Computed values

MACE-MPA-0+D3(BJ) (machine-learned potential) predicts that Si2SeS3 (P21) has a G_VRH of 10.51 GPa, a Hill Young's modulus E_H of 26.14 GPa, a frequency of the highest optical mode at Γ in the computed cell of 534.4 cm^-1, an energy relative to the composition-weighted average of SiS2 and SiSe2 in their P21/c forms of 3.753 meV/atom and an isotropic Poisson ratio (VRH) of 0.244.
DFT-PBEsol gives BeCa2O3 (Imm2, #44) (remark: doubtful: two programs disagree under PBEsol) a G_VRH of 37.22 GPa, a Hill Young's modulus E_H of 99.60 GPa, an isotropic Poisson ratio (VRH) of 0.338, a v_L (polycrystal) of 6.736 km/s, an isotropic aggregate V_S of 3.332 km/s and a θ_D from elastic constants of 495.9 K.
PBEsol+D3(BJ) gives Cu2GeS2Te (Imm2, #44) a G_VRH of 28.48 GPa, a Hill Young's modulus E_H of 76.09 GPa, an isotropic Poisson ratio (VRH) of 0.336, a v_L (polycrystal) of 4.631 km/s and an isotropic aggregate V_S of 2.302 km/s.
PET-OMat-S (machine-learned potential) predicts that Hf3TiC2Si2 (P3m1, #156) has a G_VRH of 96.30 GPa, a Hill Young's modulus E_H of 240.3 GPa, an elastic stiffness c11 of 256.1 GPa, an elastic stiffness c12 of 90.91 GPa, an elastic stiffness c13 of 109.7 GPa and an elastic stiffness c33 of 302.5 GPa.
MACE-MPA-0+D3(BJ) (machine-learned potential) predicts that Sc3BiSe4Cl4 (Cm) has a G_VRH of 14.14 GPa, a Hill Young's modulus E_H of 35.95 GPa, a frequency of the highest optical mode at Γ in the computed cell of 304.6 cm^-1, an energy relative to the composition-weighted average of BiSeCl and ScSeCl in their P63mc forms of 5.258 meV/atom and an isotropic Poisson ratio (VRH) of 0.271.
MACE-MPA-0 (machine-learned potential) predicts that SrYInSnO6 (R3, #146) has a G_VRH of 51.67 GPa, a Hill Young's modulus E_H of 136.2 GPa, an elastic stiffness c11 of 220.7 GPa, an elastic stiffness c12 of 104.7 GPa, an elastic stiffness c13 of 80.00 GPa and an elastic stiffness c33 of 168.0 GPa.
MACE-MPA-0 (machine-learned potential) predicts that Mg4PdAu3Al2 (C2, #5) has a G_VRH of 28.40 GPa, a Hill Young's modulus E_H of 76.32 GPa, a frequency of the highest optical mode at Γ in the computed cell of 341.9 cm^-1, an energy relative to the composition-weighted average of Mg2Pd2Al and Mg2Au2Al in their Immm forms of -10.17 meV/atom, an isotropic Poisson ratio (VRH) of 0.344 and a v_L (polycrystal) of 3.987 km/s.
DFT-PBEsol predicts that scheelite-type SrWO4 has a G_VRH of 31.87 GPa, a Hill Young's modulus E_H of 83.26 GPa, an elastic stiffness c11 of 119.8 GPa, an elastic stiffness c12 of 64.60 GPa and an elastic stiffness c13 of 44.21 GPa.
MACE-MPA-0 (machine-learned potential) gives Sr2AuAs (R-3m, #166) a G_VRH of 12.69 GPa, a Hill Young's modulus E_H of 33.54 GPa, a total energy with respect to the Fm-3m structure of 54.83 meV/atom, an isotropic Poisson ratio (VRH) of 0.321, a v_L (polycrystal) of 2.917 km/s and an isotropic aggregate V_S of 1.497 km/s.
DFT-PBEsol predicts that SrCaNBr (P-3m1, #164) has a G_VRH of 33.23 GPa, a Hill Young's modulus E_H of 83.02 GPa, an elastic stiffness c11 of 106.3 GPa, an elastic stiffness c12 of 35.76 GPa and an elastic stiffness c13 of 27.42 GPa.
DFT (LDA) predicts that CsAlSi (P63/mmc, #194) has a G_VRH of 22.98 GPa, a Hill Young's modulus E_H of 56.59 GPa, an elastic stiffness c11 of 96.10 GPa, an elastic stiffness c12 of 32.71 GPa, an elastic stiffness c13 of 6.35 GPa and an elastic stiffness c33 of 54.43 GPa.
MACE-MPA-0 (machine-learned potential) predicts that SrSn2Te3 (P-3m1) has a G_VRH of 19.57 GPa, a Hill Young's modulus E_H of 49.66 GPa, an elastic stiffness c11 of 61.50 GPa, an elastic stiffness c12 of 19.17 GPa, an elastic stiffness c13 of 27.00 GPa and an elastic stiffness c33 of 52.89 GPa.